DFT results

La6Ir2TeSe3 in C2/m by r²SCAN+rVV10 → σ_abs/V for a small spherical nanoparticle in water at λ = 400–700 nm 7.6 μm²/μm³, σ_abs/V for a small spherical nanoparticle in water at λ = 700–1350 nm 11 μm²/μm³